formula; symmetry; system; theory; remark; result
reaction of SiH2FI with HF to form SiH2F2 and HI in the gas phase; -; -; transition-state theory with Eckart tunneling on CCSD(T)//ωB97X-D3(BJ); "the same calculation in ωB97M-V missed its lab check on rates; its basis overbinds saddles with such heavy atoms, so the barrier is probably too low"; "log10 rate constant (cm3 molecule-1 s-1, 100 °C, high-P limit) -26.2; log10 rate constant (cm3 molecule-1 s-1, 200 °C, high-P limit) -23.4; log10 rate constant (cm3 molecule-1 s-1, 300 °C, high-P limit) -21.6; log10 rate constant (cm3 molecule-1 s-1, 400 °C, high-P limit) -20.2"
α-cristobalite SiO2(101) with 4.9 single silanols per nm²; -; "band of the Si-O stretch of O bonded to Hf and Si (mixed with the Hf-O stretch of O bonded to Hf and Si; one mode per cell) at the reacting site after the step O-H* + HfI4 → O-HfI3* + HI, 1.6 nm² cell"; GGA-PBEsol; the product may have lower forms; mean bond distance of the stretching bonds 1.632 Å
ordered Hf0.5Zr0.5O2; #7; (V_O + V_O) complex, on the O site with 2 Hf + 1 Zr neighbours at a mean 2.11 Å and the O site with 2 Hf + 2 Zr neighbours at a mean 2.19 Å, net spin 1 μB at charge +3 and 0 μB at charge +2, metastable configuration at charge +3; DD-r2SCAN; "one charge is never the lowest (negative U); the pair isn't bound at some charges"; "charge-state transition level (3+/2+) referenced to the VBM 3.98 eV; charge-state transition level (3+/2+) under the CBM 2.35 eV"
a free-standing (100) film of 7 cation layers cut from antipolar orthorhombic (Pbca) HfO2; -; indexed on a 10.0 × 5.2 × 5.0 Å cell, bare; r2SCAN+rVV10; not checked against measurements; "mean d(M–O_3c) on the higher-E_vac face 2.06 Å; ⟨q_Bader⟩ of O bound to 3 cations at the higher-E_vac surface -1.30 e"
adsorbed SiH3CH3 on the Si-terminated CoSi2(111) slab with a preadsorbed acac coverage of 3.4 nm⁻²; -; 1.49 nm² cell, acac: acetylacetonate; rev-vdW-DF2; "the surface itself rearranges; the layer has a lower arrangement that the search missed"; "sum of net atomic Bader charges over the adsorbate 0.00 e; adsorption-induced work function change -0.09 eV; ω_max of the adsorbate (harmonic) 3024 1/cm"
the reaction Ti(N(CH3)2)3Cp(g) + 2 SiH3N(CH3)2(g) → TiSi2(s) + CpH(g) + 3 HN(CH3)2(g) + 2 CH3NCH2(g) + 2 H2(g); -; -; ωB97M(2) with measured sublimation enthalpies and rev-vdW-DF2's formation energy of the solid; the same calculation in ωB97M-V missed its lab check; enthalpy change of the reaction at 298 K 2.96 eV
BiSbTe3; #10; point defect P_i, chemically ordered alloy; r2SCAN+rVV10; -; "nearest-neighbour P–Te distance, charge state +3 2.55 Å; nearest-neighbour P–Te distance, charge state -1 2.48 Å"
O–O-preserving pathway for Hf–N cleavage by H2O2(aq) in a Hf(OH)3-NH2 cluster representing the oxidized surface of hafnium nitride; -; microsolvated by 3 extra waters, 1 mol/L etchant, metal binds the entering ligand first; ωB97M-V/C-PCM//B3LYP-D4; "this method missed its lab check; includes the metal's uptake of water; the metal may hold too few waters"; "ΔGRC relative to isolated reactants (T = 25 °C) -145.6 kJ mol⁻¹; first transition-state free energy referenced to the reactants at infinite separation (hafnium–oxygen bond formation, 25 °C) -104.8 kJ mol⁻¹; Gibbs energy change at 25 °C from the separated reactants to the first intermediate (bond uncleaved, metal bearing a new group other than water) -127.7 kJ mol⁻¹; ΔG(TS2, 2 H transfers) vs. separated reactants at 25 °C -102.0 kJ mol⁻¹; Gibbs free energy of the second intermediate (bond intact, new non-water ligand on the metal) relative to the separated reactants at 25 °C -147.1 kJ mol⁻¹; ΔG(separated reactants → TS3) at 25 °C with 2 H transfers in TS3 -125.0 kJ mol⁻¹"
excess chlorine atom in a-Ru72B28; -; in one cell, at the most stable site, with nearby atoms Ru 2.32, Ru 2.40, Ru 2.41, Ru 2.49, Ru 2.91, Ru 2.92, Ru 2.93 Å away, without zero-point energy; PBEsol on rescaled r2SCAN geometries; "not checked against measurements; a site's energy may be too low, if the glass itself settled; a cell of the glass isn't fully settled; a most stable site has a host atom moved to another place, and a lower one may have been missed; a learned potential made the glass"; ΔE_sol per atom from Cl2(g) at the lowest-energy site 1.75 eV
nitrogen vacancy (V_N) in the vicinity of the Si2N2O/Si(001) interface; -; within a-Si2N2O, 2.4 Å beyond interface 1, first shell of 3 Si; HSE; one site in one model; "net spin moment of the cell at charge 0 1 Bohr magnetons; closest Si–Si distance across the vacancy at charge 0 2.40 Å; largest Hirshfeld atomic magnetic moment, on Si, in charge state 0 0.38 Bohr magnetons"
Te-substituted BP (F-43m, P-site dopant fraction 3.12%, dopant concentration 1.3×10²¹ cm⁻³); -; periodically repeated neutral dopants, lattice constants fixed at the undoped r2SCAN values, no SOC; TASK on r2SCAN geometries; not checked against measurements; height of the Fermi level above the conduction band bottom 0.316 eV
reaction MoH2Cp2(g) + 3 SiH2I2(g) → MoSi2(s) + SiI2(g) + 5 C2H2(g) + 2 H2(g) + 4 HI(g); -; -; ωB97M-V with measured sublimation enthalpies and rev-vdW-DF2's formation energy of the solid; this method missed its lab check; enthalpy change of the reaction at 298 K 11.38 eV
the reaction N2H4* → NH2NH* + H* on Ir(111) precovered with 2.9 CH2CHCH2 per nm²; -; 1.03 nm² cell; rev-vdW-DF2; "this method missed its lab check on clean surfaces' barriers; the layer rearranges into a higher form than its reference, and a lower one may exist"; reverse Ea relative to isolated adsorbed products 1.09 eV
indium gallium oxide (amorphous, 1 In per 2 Ga); -; "O atom (neighbours Ga at 1.91 Å (which has 4 O), Ga at 1.93 Å (5 O), In at 2.05 Å (5 O); 1.44 Å from the defect) at an O vacancy (charge +2; the missing O was bonded to 1 In and 2 Ga; nearest metals Ga at 1.7 Å, Ga at 2.0 Å, In at 2.5 Å, Ga at 3.0 Å and Ga at 3.0 Å), broadening width 1 eV, energies corrected to reproduce the experimental peak in ZnO"; r2SCAN with half a core hole; "such values missed their lab check; a learned potential made the glass"; "onset energy of the oxygen K-edge NEXAFS spectrum at the 0.25 Mb level 532.21 eV; E_centroid (O K-edge XAS, 528–548 eV) 538.89 eV; energy of the 1st of 4 peaks in the oxygen K-edge X-ray absorption spectrum 534.9 eV; photon energy of O K-edge absorption peak 2 of 4 536.5 eV; O K-edge XAS peak energy E_peak (3rd of 4) 539.1 eV; X-ray absorption peak energy Ep (O K edge, 4th of 4 peaks) 546.0 eV"
Zn-Hf co-doped wurtzite GaN with 8.33% Zn and 8.33% Hf on the cation sites; -; (0001) layer under equibiaxial strain of 0%, one Ga40Zn4Hf4N48 special quasi-random cell, domain-wall-free polarity inversion through the h-BN-like layered structure; HSE06 on r2SCAN+rVV10 geometries; not checked against measurements; ferroelectric switching barrier 455.1 meV per formula unit
freestanding HfO2 membrane with (111) faces and 6 cation layers, derived from the polar oIII polymorph (Pca2_1); -; polar axis c, with 1 × (OH⁻ added on the positive face and H⁺ added on the negative face), doped with 1 La for Hf and 1 interstitial H per 45 Å² cell, dopants in the outermost cation layer at the polarization's negative face; r2SCAN+rVV10; not checked against measurements; "mean change on doping in the bond vectors of cation layer 1, counted from the polarization's positive face 0.00 Å; mean change on doping in the bond vectors of cation layer 2, counted from the polarization's positive face 0.00 Å; mean change on doping in the bond vectors of cation layer 3, counted from the polarization's positive face 0.01 Å; mean change on doping in the bond vectors of cation layer 4, counted from the polarization's positive face 0.02 Å; mean change on doping in the bond vectors of cation layer 5, counted from the polarization's positive face 0.06 Å; mean change on doping in the bond vectors of cation layer 6, counted from the polarization's positive face 0.27 Å"